Simulation summary

Formula & Symmetry & Method & Remark & Enthalpy of mixing ΔH$_{mix}$ from the P4/mmm end members Ti$_4$AgZn and Ti$_4$CuZn [meV atom⁻¹] \\
\hline
Ag1 Cu1 Ti8 Zn2 & I4/mmm & WC & doubtful: it includes the strain energy of another functional's geometry & 11.90 \\